With DFT (LDA), we obtain for chalcopyrite zinc silicon diarsenide [I-42d, No. 122] a calculated maximum bandgap in the neighbourhood of the Fermi energy of 0.963 eV and a calculated electronic gap between occupied and empty levels of 0.963 eV. As measured, it has a band gap of 1.7 eV (chalcopyrite, 300 K, direct).

Calculations on As substituting for S in Cu2B2SSe3 [C2] (1 in 4) with mBEEF (remark: doubtful: the moment doesn't fit the electron count, so bands are partly filled on this k-mesh) yield a calculated maximum bandgap in the neighbourhood of the Fermi energy of 1.533 eV and a calculated electronic gap between occupied and empty levels of 0.000 eV.

Calculations on F substituting for O (site 4 of 4) in K6CuSi2O8 [P-1] (1 in 16) with vdW-DF-C09 (remark: doubtful) yield a calculated maximum bandgap in the neighbourhood of the Fermi energy of 1.134 eV.

Calculations on K2PuCl6 [C2/m] with DFT-HSE06 yield a calculated maximum bandgap in the neighbourhood of the Fermi energy of 3.294 eV, a calculated electronic gap between occupied and empty levels of 3.294 eV and a maximum local spin moment of 4.250 Bohr magnetons.